Formula & Symmetry & experimental value & Theory & Remark & Magnetic moment [μB/atom] \\
\hline
Mg3BiSb & R3m & - & HSE06+D3 & - & 0.00 \\
Ta2SnCoO8 & No. 63 & - & r²SCAN+U & - & 0.00 \\
VIn3Zn2O9 & No. 63 & - & hybrid DFT (HSE06) & - & 0.00 \\
Cu4O3 & I41/amd & - & r²SCAN+U & - & 0.00 \\
Ir2LaB2 & No. 70 & - & DFT (r2SCAN) & - & 0.00 \\
Pd2Si & P-62m & - & DFT-PBEsol & - & 0.00 \\
SnSe & No. 186 & - & hybrid DFT (HSE06) & - & 0.00 \\
Co3Ta & No. 194 & - & DFT (r2SCAN) & - & 0.00 \\
Ga9In3O17 & No. 194 & - & r²SCAN+rVV10 & - & 0.00 \\
NbBi2NaO6 & No. 205 & - & r²SCAN+U & - & 0.00 \\
YTlS2 & No. 164 & - & DFT (r2SCAN) & - & 0.00 \\
TlIn4S5Br & Pmn21 & - & r²SCAN+rVV10 & - & 0.00 \\
BeSi2CN2 & No. 119 & - & r²SCAN+rVV10 & - & 0.00 \\
Sn4IrLi & No. 140 & - & r²SCAN+rVV10 & - & 0.00 \\
MnCaB4 & No. 55 & - & DFT (r2SCAN) & - & 0.00 \\
AlY2TeSeBr5 & No. 5 & - & DFT (r2SCAN) & - & 0.00 \\
AlNa5KAs3 & No. 14 & - & DFT (r2SCAN) & - & 0.00 \\
Cs5Ta4ReOF28 & P1 & - & r²SCAN+rVV10 & - & 0.00 \\
MoWNbTa & No. 216 & - & DFT (r2SCAN) & - & 0.00 \\
TaScBe2O6 & No. 148 & - & DFT (r2SCAN) & - & 0.00 \\
NiCsO2 & No. 2 & - & r²SCAN+U & - & 0.00 \\
TeO2 & No. 43 & - & HSEsol & - & 0.00 \\
Mn2Np & No. 227 & saturation moment per atom = 0.133 μB (Laves phase, polycrystal, 5 K, extrapolated to saturation) & DFT (r2SCAN) & the magnetic order is undecided & 0.62 \\
Zn3Sc3O & No. 227 & - & DFT (r2SCAN) & - & 0.00 \\